First-principles data

r²SCAN run on AgNiY₂ [#11] finished: interband ε2 (0.5 eV) = 57, interband ε2 (0.75 eV) = 55, interband ε2 (1 eV) = 34, interband ε2 (1.25 eV) = 26, interband ε2 (1.5 eV) = 18, interband ε2 (2 eV) = 17
r²SCAN+rVV10 run on HgIn3F3 [P21/m] finished: interband ε2 (3 eV) = 9.7, interband ε2 (5 eV) = 3.7
r²SCAN run on Y₅ON₄ [#71] finished: interband ε2 (0.5 eV) = 16, interband ε2 (0.75 eV) = 3.5, interband ε2 (1 eV) = 1.4, interband ε2 (1.25 eV) = 0.68, interband ε2 (1.5 eV) = 0.38, interband ε2 (2 eV) = 0.17
r²SCAN run on Au₂Pd₂Sr₃Ge₄ [#71] finished: interband ε2 (0.5 eV) = 59, interband ε2 (0.75 eV) = 38, interband ε2 (1 eV) = 25, interband ε2 (1.25 eV) = 20, interband ε2 (1.5 eV) = 13, interband ε2 (2 eV) = 9.2
r²SCAN run on Y3NiGa2Al3 [P-62m] finished: interband ε2 (3 eV) = 16, interband ε2 (5 eV) = 8.4
r²SCAN+rVV10 run on BiIn₂Se [#141] finished: interband ε2 (0.5 eV) = 32, interband ε2 (0.75 eV) = 13, interband ε2 (1 eV) = 23, interband ε2 (1.25 eV) = 21, interband ε2 (1.5 eV) = 22, interband ε2 (2 eV) = 24
r²SCAN+rVV10 run on La₃TeS₂ [#164] finished: interband ε2 (3 eV) = 3.4, interband ε2 (5 eV) = 6.7
r²SCAN run on SrCa2Al9 [R-3m] finished: interband ε2 (3 eV) = 15, interband ε2 (5 eV) = 3.5